DFT results

Formula  Space group  Functional  Result
tetragonal AgIn2  I4_1/amd  DFT (r2SCAN)  Ag-site V_zz -0.83 ×10²¹ V/m²; asymmetry parameter η of the Ag EFG tensor 0.00; In-site V_zz -1.98 ×10²¹ V/m²; asymmetry parameter η of the In EFG tensor 0.31; In NQCC (absolute value) 37.0 MHz; highest NQR transition frequency for In 6.12 MHz
orthorhombic BiInSe  Pnma  r2SCAN+rVV10  Bi-site V_zz -10.3 ×10²¹ V/m²; asymmetry parameter η of the Bi EFG tensor 0.54; Bi NQCC (absolute value) 105 MHz; highest NQR transition frequency for Bi 17.1 MHz; In-site V_zz -13.5 ×10²¹ V/m²; asymmetry parameter η of the In EFG tensor 0.09
tetragonal NPdTi2Zr  P4/mmm  DFT (r2SCAN)  Zr-site V_zz -11.0 ×10²¹ V/m²; asymmetry parameter η of the Zr EFG tensor 0.00; Zr NQCC (absolute value) 46.8 MHz; highest NQR transition frequency for Zr 14.0 MHz; Ti-site V_zz -9.25 ×10²¹ V/m²; asymmetry parameter η of the Ti EFG tensor 0.07
Hf3Rh2CuGaAl2  Amm2  DFT (r2SCAN)  Rh-site V_zz 15.0 ×10²¹ V/m²; asymmetry parameter η of the Rh EFG tensor 0.22; Cu-site V_zz 4.04 ×10²¹ V/m²; asymmetry parameter η of the Cu EFG tensor 0.19; Cu NQCC (absolute value) 21.5 MHz; highest NQR transition frequency for Cu 10.8 MHz
Au4ICl3  Cmm2  r2SCAN+rVV10  I-site V_zz -63.4 ×10²¹ V/m²; asymmetry parameter η of the I EFG tensor 0.73; I NQCC (absolute value) 1056 MHz; highest NQR transition frequency for I 292 MHz
monoclinic LaPtSn3  P2_1/m  DFT (r2SCAN)  La-site V_zz -8.45 ×10²¹ V/m²; asymmetry parameter η of the La EFG tensor 0.68; La NQCC (absolute value) 42.1 MHz; highest NQR transition frequency for La 8.58 MHz
tetragonal As4Co3La2Ni  P-4m2  DFT (r2SCAN)  La-site V_zz -0.55 ×10²¹ V/m²; asymmetry parameter η of the La EFG tensor 0.68; La NQCC (absolute value) 2.72 MHz; highest NQR transition frequency for La 0.554 MHz; Ni-site V_zz -2.98 ×10²¹ V/m²; asymmetry parameter η of the Ni EFG tensor 0.00
monoclinic PSe5Zr4  C2/m  DFT (r2SCAN)  P-site V_zz -0.43 ×10²¹ V/m²; asymmetry parameter η of the P EFG tensor 0.57